When AlMe2Cl adsorbed on dried amorphous SiO2, with strained, exposed Si and 1.4 free OH per nm² (associative (non-dissociative) adsorption at 0.69 nm⁻²) is calculated with HSE06-D3//r2SCAN+rVV10 (remark: the same calculation in r2SCAN+rVV10 missed its lab check; one small patch, and a learned potential made the glass; counts from the monomer, though the vapour can be largely dimers; the surface is metastable, as it has a lower form; at best metastable, as a reacted form is lower in r2SCAN+rVV10), the adsorption energy E_ads (negative = exothermic) is -1.82 eV. When NbCl5 on a clean silicon (100) surface, p(2×2) reconstruction with asymmetric (buckled) dimers (associative (non-dissociative) adsorption at 0.85 nm⁻²) is calculated with r2SCAN+rVV10 (remark: this method missed its lab check; the gap nearly closes, so it's sensitive to the cell and method; at best metastable, as a reacted form is lower in r2SCAN+rVV10), the adsorption energy E_ads (negative = exothermic) is -2.73 eV.